First-principles data

Task: estimate the transition-state theory on r²SCAN+rVV10 result for the reaction AlH3(NMe3) → AlH3* + NMe3* (AlH3(NMe3) = trihydrido(trimethylamine)aluminium) at a full inhibitor layer of aniline (bound by aniline → C6H6N* + ½ H2; 4.5 per nm²) on bare TiN(100) (1.78 nm² cell, gas at 10 Pa) (remark: not checked against measurements; a higher saddle may lie on the way; from a constrained structure, not a true saddle; its electronic state is in doubt; the inhibitors move aside, over an unknown barrier; with estimated vibrations).
Answer: base-10 logarithm of the Arrhenius A factor for reaction from the adsorbed precursor state in s⁻¹ at 250 °C 12.5 and log10[k(250 °C)/s⁻¹] for the adsorbed precursor state reacting -9.9

Q: What does transition-state theory on optB88-vdW//r²SCAN+rVV10 give for the reaction [C4H9S]* + AlH3(NMe3) → H* + [C4H9S]AlH2(NMe3) (AlH3(NMe3) = trihydrido(trimethylamine)aluminium) at a full inhibitor layer of butanethiol (bound by BuSH → C4H9S* + ½ H2; 5.7 per nm²) on bare Ru(0001) (1.57 nm² cell, gas at 10 Pa) (remark: not checked against measurements; from a constrained structure, not a true saddle; other bonds change too; the top may be a constrained point on the way into the layer; with estimated vibrations)?
A: The log10 of net reaction events per site per second at 150 °C, disregarding competing reactions is -25.4, the log10 of net reaction events per site per second at 250 °C, disregarding competing reactions is -20.6 and the log10 of net reaction events per site per second at 350 °C, disregarding competing reactions is -17.3.

Task: estimate the rev-vdW-DF2//r²SCAN+rVV10 result for the reaction Y(MeCp)3 → C18H20Y* + H* (by C-H scission; Y(MeCp)3 = tris(methylcyclopentadienyl)yttrium) at a full inhibitor layer of (dimethylamino)trimethylsilane (bound by SiMe3(NMe2) → SiC5H14N* + ½ H2; 2.0 per nm²) on bare W(110) (1.48 nm² cell) (remark: not checked against measurements; the inhibitors move aside, over an unknown barrier).
Answer: ETS relative to the separated reactants 0.70 eV, activation energy Ea referenced to the adsorbed state 1.37 eV, shift of the transition-state energy by the inhibitor, inhibited less uninhibited surface, each at its best site 3.91 eV and energy of the adsorbed products relative to the separated reactants -0.08 eV

Q: What does HSE06-D3(BJ)//r²SCAN+rVV10 give for the reaction O-H* + Hf(NEtMe)4 → O-Hf(NEtMe)3* + HNEtMe (Hf(NEtMe)4 = tetrakis(ethylmethylamido)hafnium) on OH-terminated 4H-SiC(0001) (one OH per surface Si atom) (1.80 nm² supercell) (remark: not checked against measurements; on the hexagonally stacked one of this polytype's two terraces)?
A: The reaction energy between isolated reactants and isolated products is -1.54 eV and the reaction energy from the separated reactants to the separated products, with the surface annealed is -1.94 eV.

Task: estimate the transition-state theory on rev-vdW-DF2//r²SCAN+rVV10 result for the reaction [C2H3O2]* + Ru(chd)(CO)3 → [C2H3O2]Ru(chd)(CO)2* + CO (Ru(chd)(CO)3 = tricarbonyl(1,3-cyclohexadiene)ruthenium) at a full inhibitor layer of acetic acid (bound by AcOH → C2H3O2* + ½ H2; 6.7 per nm²), less one molecule per cell, on clean copper (111) surface (1.48 nm² slab cell, gas phase at 10 Pa) (remark: not checked against measurements; an unconfirmed saddle; with estimated vibrations).
Answer: log10 of net reaction events per site per second at 150 °C, disregarding competing reactions -20.0, log10 of net reaction events per site per second at 250 °C, disregarding competing reactions -16.5 and log10 of net reaction events per site per second at 350 °C, disregarding competing reactions -14.1

Q: What does transition-state theory on HSE06-D3(BJ)//r²SCAN+rVV10 give for the reaction O-[C3H9Si]* + Hf(OiPr)4 → O-Hf(OiPr)3* + [C3H9Si]OiPr (Hf(OiPr)4 = tetraisopropoxohafnium) at a full inhibitor layer of (dimethylamino)trimethylsilane (bound by SiMe3(NMe2) + H* → SiC3H9* + C2H7N; 2.5 per nm²) on amorphous HfO2 surface with an OH density of 6.7 nm⁻² (1.19 nm² slab cell, gas phase at 10 Pa) (remark: not checked against measurements; crowded by its periodic images; one patch of a glass that a learned potential made; with estimated vibrations)?
A: The log10 of net reaction events per site per second at 150 °C, disregarding competing reactions is -11.2, the log10 of net reaction events per site per second at 250 °C, disregarding competing reactions is -10.6 and the log10 of net reaction events per site per second at 350 °C, disregarding competing reactions is -10.1.

Q: What does transition-state theory on HSE06-D3(BJ)//r²SCAN+rVV10 give for the reaction [C4H12NSi]* + Ru(cymene)(chd) → [C4H12NSi]Ru(cymene)* + chd (Ru(cymene)(chd) = (1,3-cyclohexadiene)(p-cymene)ruthenium) at a full inhibitor layer of bis(dimethylamino)dimethylsilane (bound by SiMe2(NMe2)2 + H* → SiC4H12N* + C2H7N; 2.1 per nm²) on amorphous SiO2 surface with an OH density of 4.1 nm⁻² (1.45 nm² slab cell, gas phase at 10 Pa) (remark: not checked against measurements; a spectator ligand has slipped on or left its metal; no saddle was found; one patch of a glass that a learned potential made; the products lie above the transition state; the slab has a lower form; with estimated vibrations)?
A: The log10 of net reaction events per site per second at 150 °C, disregarding competing reactions is -28.2, the log10 of net reaction events per site per second at 250 °C, disregarding competing reactions is -22.5 and the log10 of net reaction events per site per second at 350 °C, disregarding competing reactions is -18.7.

Q: What does transition-state theory on ωB97M-V//r²SCAN+rVV10 give for the reaction N-H* + Ru(dmbd)(CO)3 → N-Ru(CO)3(dmbd·H)* (Ru(dmbd)(CO)3 = tricarbonyl(2,3-dimethylbutadiene)ruthenium) on Si(100)-(2×1), with one NH2 and one H on each dimer, and every NH2 on the same side of the row (1.18 nm² cell, gas at 10 Pa) (remark: r2SCAN+rVV10 missed its lab check on sticking probabilities; a lower path may exist; with estimated vibrations)?
A: The log10[k(250 °C)/s⁻¹] for the adsorbed precursor state reacting is -4.4.

Task: estimate the optB88-vdW//r²SCAN+rVV10 result for the reaction C4H7O2* + H2O → nPrCOOH + OH* at a full inhibitor layer of butanoic acid (bound by nPrCOOH + NH2* → C4H7O2* + NH3; 4.3 per nm²) on amorphous Si3N4, surface groups: 4.3 NH2/nm² + 4.3 NH/nm² (1.16 nm² supercell) (remark: r2SCAN+rVV10 missed its lab check on layers' densities and losses; a higher saddle may lie on the way; a lower path may exist; an unconfirmed saddle; its edge-sharing tetrahedra may be unusually reactive; one patch of a glass that a learned potential made; the slab has a lower form).
Answer: activation energy Ea referenced to the adsorbed state 0.90 eV and ETS relative to the separated reactants 0.27 eV

Q: What does r²SCAN+rVV10 give for the reaction [C12H28NSi]* + MoO2Cl2 → Cl* + [C12H28NSi]MoO2Cl* at a full inhibitor layer of (dimethylamino)dimethyl(octyl)silane (bound by SiMe2(nOct)(NMe2) → SiC12H28N* + ½ H2; 2.6 per nm²) on clean molybdenum (110) surface (1.54 nm² supercell) (remark: not checked against measurements)?
A: The energy of the adsorbed products relative to the separated reactants is -0.73 eV.

Q: What does transition-state theory on r²SCAN+rVV10 give for the reaction MoH2(C5H5)* + H2 → MoH3(C5H5)* + H* (with that H on an atom that held the fragment) on amorphous Al2O3 with 7.2 OH per nm², carrying the product of O-H* + MoCp2H2 → O-MoH2(C5H5)* + CpH (1.11 nm² slab cell, gas phase at 10 Pa) (remark: not checked against measurements; one patch of a glass that a learned potential made; the product can fall back, so it assumes a further step that takes 1 s; the slab has a lower form)?
A: The log10 of net reaction events per site per second at 150 °C, disregarding competing reactions is -17.6, the log10 of net reaction events per site per second at 250 °C, disregarding competing reactions is -16.2, the log10 of net reaction events per site per second at 350 °C, disregarding competing reactions is -15.3 and the log10 of net reaction events per site per second at 450 °C, disregarding competing reactions is -14.7.